First-principles data

crystal, system, theory, remark, zero-point vibrational energy correction to the barrier from the adsorbed state [eV], zero-point contribution to the energy of the transition state above the separated reactants [eV], ZPE contribution to the adsorption energy of the unreacted adsorbed state [eV], ZPE(product) − ZPE(separated reactants) [eV]
"Si0.5Ge0.5(100)-(2×1), with one H on each dimer atom", "etch step H2O2(g) → H2O (near the surface, with no covalent bond to it) + O (on its neighbour Ge and the site's own Si), with the surface's Ge-Si parted (the first reaction of H2O2 near the Si-Ge dimer bond of (*Ge)2(*GeH)SiH), initial bond lengths at one Si site: Si–H 1.49 Å, Si–Ge 2.38, 2.39, 2.44 Å, cell area 1.22 nm²", r²SCAN+rVV10, one random arrangement of the alloy, -0.05, -0.02, 0.03, 0.03
hydroxylated low-cristobalite SiO2(101) with 4.9 non-geminal silanols per nm², "etch step (*NH)2(*O)SiF + HF(g) → (*NH)(*O)SiF2···*NH2 (HF adding across the Si-N back bond; NH in place of two of the site's O neighbours), 1.63 nm² surface cell", r²SCAN+rVV10, -, -0.06, 0.03, 0.08, 0.17